crystal & method & remark & result \\
\hline
In adatom on a freestanding 1T-phase PtS₂ monolayer & HSE06 & a hybrid suits the metal reservoir poorly; not checked against measurements & E_f(q = 0), referenced to bulk In 0.79 eV \\
an adatom of Cr on free-standing monolayer 1T-HfS2 & rev-vdW-DF2 & not checked against measurements & neutral defect formation energy referenced to bcc Cr 1.67 eV \\